crystal & symmetry & functional & log moment slope with log volume & hydrostatic bulk modulus [GPa] \\
\hline
antiperovskite Mn3ZnN & Pm-3m & r2SCAN & 0.68 & 132 \\
Ag$_3$TiZn$_4$ & P4/mmm, no. 123 & r2SCAN & 0.88 & 108 \\